Simulation summary

r2SCAN meta-GGA gives Ba2SrTeO6 in R-3, No. 148 a magnitude of C_Q(O) of 5.85 MHz and a highest nuclear quadrupole resonance frequency of oxygen of 1.75 MHz. r²SCAN+rVV10 gives Na2BaZnSb2 in Pmc21 a magnitude of C_Q(Zn) of 9.09 MHz and a highest nuclear quadrupole resonance frequency of zinc of 2.44 MHz. r2SCAN meta-GGA predicts that Mg2Au5Ga in I4/mmm, No. 139 has a magnitude of C_Q(Ga) of 11.8 MHz and a highest nuclear quadrupole resonance frequency of gallium of 5.88 MHz. r²SCAN+rVV10 gives RbDyZnTe3 in Cmcm a magnitude of C_Q(Zn) of 7.95 MHz and a highest nuclear quadrupole resonance frequency of zinc of 2.25 MHz.